crystal  space group  theory  direction-averaged linear expansion coefficient αL(300 K) computed with the r2SCAN functional [ppm/°C]  r²SCAN mean coefficient of linear thermal expansion (CLTE) between 300 and 1000 K [ppm/°C]  thermodynamic Gruneisen parameter γth at T = 300 K from the r2SCAN meta-GGA  r2SCAN thermal pressure coefficient at 300 K [MPa/K]
DyO4Pa  I41/amd  r2SCAN, quasi-harmonic to first order  9.1  10.3  2.24  5.75